Computed values

Li2C2O4 (P-1, triclinic) by G0W0 from r²SCAN → theoretical difference between the direct and fundamental G0W0 band gaps without excitonic effects 0.27 eV
γ-Mg2GeO4 by G0W0 from r²SCAN → theoretical difference between the direct and fundamental G0W0 band gaps without excitonic effects 0.00 eV
KLaTi2O6 (P4/mmm, tetragonal) by G0W0 from r²SCAN → theoretical difference between the direct and fundamental G0W0 band gaps without excitonic effects 0.28 eV
LiBePO4 (Pc, monoclinic) by G0W0 from r²SCAN → theoretical difference between the direct and fundamental G0W0 band gaps without excitonic effects 0.12 eV
CaHfF6 (Fm-3m, cubic) by G0W0 from r²SCAN → theoretical difference between the direct and fundamental G0W0 band gaps without excitonic effects 0.00 eV
NaLiS (P4/nmm, tetragonal) by G0W0 from r²SCAN → theoretical difference between the direct and fundamental G0W0 band gaps without excitonic effects 0.00 eV
Rb2Sn2O3 (R-3m, rhombohedral) by G0W0 from r²SCAN → theoretical difference between the direct and fundamental G0W0 band gaps without excitonic effects 0.00 eV
normal spinel Mg2TiO4 by G0W0 from r²SCAN → theoretical difference between the direct and fundamental G0W0 band gaps without excitonic effects 0.00 eV
α-LiAlO2 by G0W0 from r²SCAN → theoretical difference between the direct and fundamental G0W0 band gaps without excitonic effects 0.11 eV
K2HfS3 (Fddd, orthorhombic) by G0W0 from r²SCAN → theoretical difference between the direct and fundamental G0W0 band gaps without excitonic effects 0.19 eV
CaB4O7 (Pmn21) by G0W0 from r²SCAN → theoretical difference between the direct and fundamental G0W0 band gaps without excitonic effects 0.38 eV
Ba2TaO3N (Cmcm, orthorhombic) by G0W0 from r²SCAN → theoretical difference between the direct and fundamental G0W0 band gaps without excitonic effects 0.00 eV
cubic perovskite LiSrF3 by G0W0 from r²SCAN → theoretical difference between the direct and fundamental G0W0 band gaps without excitonic effects 0.08 eV
SrB2O3F2 (P21/c, monoclinic) by G0W0 from r²SCAN → theoretical difference between the direct and fundamental G0W0 band gaps without excitonic effects 0.52 eV
KSnCl3 (Pnma, orthorhombic) by G0W0 from r²SCAN → theoretical difference between the direct and fundamental G0W0 band gaps without excitonic effects 0.00 eV
vacancy-ordered double perovskite Rb2ZrCl6 (Fm-3m, cubic) by G0W0 from r²SCAN → theoretical difference between the direct and fundamental G0W0 band gaps without excitonic effects 0.00 eV